r²SCAN gives the (110) surface plane of orthorhombic diruthenium trisilicide (top layer Si, then Si and Si, from the bulk band edges) an EA of 4.3 eV.
HSE06 predicts that the (11̄3) surface plane of triclinic La₄Cu₆MnS₁₀ (lanthanum copper manganese sulfide) in P1̄, #2 (top layer a half layer of S, then a half layer of S and La, from the bulk band edges) has an EA of 3.1 eV.